Simulation summary

La2CeYTi2O10 [Pm, monoclinic] was studied in r²SCAN, where its K0 equals 124 GPa.

CsZr6Se8 [P-3, trigonal] was studied in r²SCAN, where its K0 equals 68 GPa.

Within r2SCAN+rVV10, PdIn2O4 [P21/c, monoclinic] is found to have a K0 of 165 GPa.

Lu2O2Te [P21/m] was studied in GGA-PBEsol, where its K0 equals 93 GPa.

CsGaTe2 [I4/mcm] was studied in r2SCAN+rVV10, where its K0 equals 21 GPa.

Within r2SCAN+rVV10, BaAuC6 [Immm, orthorhombic] is found to have a K0 of 83 GPa.

Within r²SCAN, YCuMg3S5 [C2/m, monoclinic] is found to have a K0 of 77 GPa.

When SiC (phase not stated) is measured, the bulk modulus is 213 GPa (ceramic). Within r²SCAN, SiC [P-3m1] is found to have a K0 of 221 GPa.